| formula | space group | case | theory | remark | E<sub>f</sub> [eV] |
|---|---|---|---|---|---|
| Cu14InGa | P4/mmm | neutral In-on-Cu antisite (site 1 of 5), 32-atom cell, from the pure elements | PET-OMAD-S (machine-learned potential) | - | 0.12 |
| monoclinic Zr<sub>8</sub>N<sub>2</sub>O | C2/m | neutral N vacancy, pure-element reservoirs, 33-atom supercell | DFT-HSE06 | doubtful: it includes the strain energy of another functional's geometry | 4.39 |
| HSbS2 | P-1 | neutral S vacancy (next to 1 Sb), 32-atom cell, from the pure elements | HSE06+D3(BJ) | doubtful: it includes the strain energy of another functional's geometry | 1.51 |
| cubic Ti<sub>4</sub>PdS<sub>8</sub> | F-43m | neutral Pd vacancy, pure-element reservoirs, 52-atom supercell | DFT-r2SCAN | - | 0.12 |
| monoclinic Fe<sub>6</sub>CoPtNi<sub>4</sub> | Cm | neutral Pt on the Ni site (site 1 of 4), pure-element reservoirs, 36-atom supercell | r2SCAN+rVV10 | doubtful: it includes the strain energy of another functional's geometry | -0.52 |
| MnFe2Al | F-43m | neutral Fe vacancy (next to 4 Fe and 4 Mn), 32-atom cell, from the pure elements | DFT-PBEsol | doubtful | 2.91 |
| monoclinic Au<sub>8</sub>Cu<sub>4</sub>Bi | C2/m | neutral Au vacancy (site 2 of 4), pure-element reservoirs, 26-atom supercell | MACE-MPA-0 (machine-learned potential) | - | 0.56 |
| Zr2Sn3S3Se7 | Cm | neutral F interstitial, 30-atom cell, from the pure elements | rVV10 | - | -3.04 |